Computed values

Formula  Space group  Case  Functional  Remark  Formation energy [eV per atom]
TaYN2O  Fmmm, orthorhombic  -  MACE-MPA-0 (machine-learned potential)  -  -1.93
Cd4Mg2Se5S  P1, triclinic  -  DFT-HSE06  -  -0.99
Ni9Ir2Cr  P4/mmm, tetragonal  -  DFT-r2SCAN  -  0.05
InAuSSe  P4mm, tetragonal  -  DFT (LDA)  doubtful: it includes the strain energy of another functional's geometry  -0.25
NiCoAs  P4/nmm, tetragonal  -  DFT-HSE06  doubtful: it includes the strain energy of another functional's geometry  -0.11
NdAuIn3  I4mm  -  PET-OMat-S (machine-learned potential)  -  -0.44
Bi3SnO7  C222_1, orthorhombic  -  optB88-vdW  doubtful: it includes the strain energy of another functional's geometry  -1.39
Tl2PbGe2Te4  C2/m  -  DFT-PBEsol  -  -0.17
Al9NiRu2Ta4  P4mm, tetragonal  -  DFT-HSE06  -  -0.30
Al3Co8Mg4Si  Pm-3m, cubic  -  DFT-PBEsol  -  -0.24
In2Al3As4Sb  I-4m2  -  DFT-PBEsol  -  -0.26
Al4AgCo2Ir  C2, monoclinic  -  BEEF-vdW  doubtful: it includes the strain energy of another functional's geometry  -0.45
ordered K0.5Na0.5Sr0.5Ca0.5I3  R3, rhombohedral  -  PBEsol+D3(BJ)  doubtful: it includes the strain energy of another functional's geometry  -2.00
Mn2GeBr6  P-31m, trigonal  P-31m order with 33% unlike pairs  DFT (LDA)  doubtful: it includes the strain energy of another functional's geometry  -0.80
RuSe4  C2/m, monoclinic  -  optB86b-vdW  doubtful: it includes the strain energy of another functional's geometry  -0.15
GaIn2Se2S  P3m1, trigonal  -  r2SCAN+D3(BJ)  -  -0.68
Ta2La3N5O2  I4/mmm, tetragonal  -  MACE-MPA-0 (machine-learned potential)  -  -1.99
Zn5S3Se2  Cm  -  rSCAN  doubtful: it includes the strain energy of another functional's geometry  -0.92
SrCd4Mg  P4/mmm  -  DFT-PBEsol  -  -0.16
kesterite Cu2ZnGeSe4  -  -  PET-OMat-S (machine-learned potential)  -  -0.36
Cu3CaSi2  C2/m, monoclinic  -  SevenNet-0 (machine-learned potential)  -  -0.32
VHf3S2Se6  P3m1, trigonal  -  rev-vdW-DF2  -  -1.23
C4H9Cl2F3O3PSeSb  P2_1/c, monoclinic  -  MS-PBEl  doubtful: it includes the strain energy of another functional's geometry  -0.55
SnMgGeO5  C2/c, monoclinic  -  SevenNet-l3i5 (machine-learned potential)  -  -1.86
CdRbSbCl6  P312, trigonal  -  BLYP  doubtful: it includes the strain energy of another functional's geometry  -1.43
Ni3CoGeSi3  R3, rhombohedral  -  DFT-PBEsol  -  -0.47
In2Fe6N  Fm-3m, cubic  -  DFT-r2SCAN  doubtful  0.10
Ga2Rh4CrCd  P4/mmm, tetragonal  -  DFT-PBEsol  -  -0.38
MoBaPO6  P312, trigonal  -  DFT-r2SCAN  -  -2.46
BiGaSe  R-3m, rhombohedral  -  r2SCAN+rVV10  -  -0.21
SnHg4Se2Te3  Imm2, orthorhombic  -  GAM  doubtful: it includes the strain energy of another functional's geometry  0.13
Ni9PdFe2  P4/mmm, tetragonal  -  DFT-PBEsol  -  -0.04